the aqueous cleavage of the Sc-O bond of Sc(OH)F(H2O)-OSc(OH)2(H2O) (a cluster model of Sc2O3) by HF2⁻, 3 further explicit waters, etchant at 1 mol/L, a path on which the metal first binds the new group
functional: PBE0-D3(BJ)/SMD//B3LYP-D4
remark: this method missed its lab check; the change with temperature is unreliable; the metal has fewer neighbors than in many solids, so may react far more easily than its film; the metal may hold too few waters; ωB97M-V's barriers on metals are below measured ones; forms with a further bridge, which can be much lower, were left out
lg(k/s⁻¹) per bond from Eyring theory at 80 °C and c(etchant) = 1 mol/L: 6.0